{"formula": "LaYRu2Si2", "sg": "P4mm", "case": "Sr substituting for La, 25% Sr", "xc": "DFT-r2SCAN", "density of states within about 0.4 eV of the Fermi level [states/eV per atom]": 0.591}
{"formula": "rhombohedral Ta2V3Ni", "sg": "R-3m, No. 166", "case": "Nb_{Ta} center, 1-in-8 replacement", "xc": "BEEF-vdW", "remark": "doubtful: it includes the strain energy of another functional's geometry", "substitution energy [eV]": 0.15}
{"formula": "(110)-oriented monoclinic Mg3Y4Ru2 surface", "sg": "P2/m, No. 10", "case": "3.4 Å slab", "xc": "SG4", "work function [eV]": 3.03}
{"formula": "cubic indium digermanate", "case": "Au_{Ge} center, 1-in-8 replacement", "xc": "DFT-HSE06", "calculated widest gap near the Fermi level [eV]": 1.980, "calculated gap between filled and empty levels [eV]": 1.980, "net spin moment of the cell [μB]": 1, "largest spin moment on one atom [μB]": 0.369, "lab value": "undoped In2Ge2O7 (C2/m): band gap 4.43 eV"}
{"formula": "orthorhombic WAlO4", "sg": "Cmmm, No. 65", "xc": "DFT-HSE06", "density of states within about 0.4 eV of the Fermi level [states/eV per atom]": 0.051}
{"formula": "(11-20)-oriented rhombohedral Ba2Pt6GeAs surface", "sg": "R-3m, No. 166", "case": "10.0 Å slab", "xc": "DFT-r2SCAN", "density of states within about 0.2 eV of the Fermi level [states/eV per atom]": 0.367}
{"formula": "BaZn2Ga5", "sg": "Immm", "xc": "DFT-HSE06", "calculated band gap [eV]": 0.00}
{"formula": "2H-niobium(IV) sulfide", "sg": "P6_3/mmc, No. 194", "case": "Mn_{Nb} center, 1-in-8 replacement", "xc": "TASK", "density of states within about 0.4 eV of the Fermi level [states/eV per atom]": 0.539, "spin polarisation near the Fermi level [%]": -9.29, "net spin moment of the cell [μB]": 1.694, "largest spin moment on one atom [μB]": 3.252}